1. Ti5Nb (space group Cmmm, No. 65): DFT (r2SCAN) formation energy 0.07 eV per atom
2. NdTeF (space group P4/nmm, No. 129): DFT (r2SCAN) effective mass of electrons 0.38 m0
3. Na2Lu2B2TeO10 (space group P2_1/c, No. 14): DFT (r2SCAN) electric field gradient Vzz at Te 15.4 ×10²¹ V/m², η of the EFG at Te 0.31
4. MgNi4Ag (space group F-43m, No. 216): DFT (r2SCAN) closest Ni–Ni contact distance 2.38 Å, distance between the nearest magnesium and nickel atoms 2.79 Å, distance between the nearest nickel and silver atoms 2.79 Å